Simulation summary

r²SCAN gives ZrCuRbS3 (space group Cmcm) a density-of-states mass of conduction electrons of 2.6 mₑ, a 300 K effective density of conduction-band states NC of 1e+20 cm⁻³, an energy separation between the two lowest conduction bands of 0.00 eV, a valence-band hole effective mass of 0.69 mₑ, an effective hole mass for density of states calculations of 1.4 mₑ and a VB effective density of states at 300 K of 4e+19 cm⁻³.